Calculated properties

| formula | space group | method | remark | ΔH_mix relative to Zr2GaC (R-3m) and Zr2GaB (R-3m) [meV per atom] |
|---|---|---|---|---|
| monoclinic Ga2Zr4BC | No. 10 | LDA | doubtful: it includes the strain energy of another functional's geometry | 4.606 |